{"compound": "a-GeS2", "system": "reaction S-S + NH3 → S-NH2 + H-S of one molecule with one S-S bond, at one 2.05 Å bond picked for a low transition state and for a low product, with the attacked S bonded to 1 S and 1 Ge, and the leaving S to 1 S and 1 Ge at an angle of 104° to the bond, before the molecule comes", "method": "r2SCAN+rVV10", "remark": "a learned potential made the glass", "Bader charge on S at the site of attack [e]": -0.31, "net Bader charge on the departing S [e]": -0.31}
{"compound": "amorphous indium zinc oxide with an atomic In:Zn ratio of 1:2", "system": "Zn atom (bonded to 4 O; 3.62 Å from the defect) at an O vacancy holding one H (charge -1; as H on metal; the missing O was bonded to 3 In and 2 Zn; nearest metals In at 1.8 Å, Zn at 2.1 Å, In at 2.3 Å, In at 2.8 Å and Zn at 2.9 Å)", "method": "DFT (r2SCAN)", "remark": "not checked against measurements; a learned potential made the glass; it may ionize in a larger cell; metals trap two of the electrons, and in HSE06 such forms are almost never as stable as charge +1; without the cell's charged background, about 0.2 eV higher per unit of positive charge; with the core hole its sign may differ", "Zn 1s XPS binding energy shift (initial-state approximation) referenced to the mean of all Zn sites in the defect-free film [eV]": 0.40, "Zn 1s binding energy shift without final-state effects, relative to the same atom in the absence of the defect [eV]": 0.34}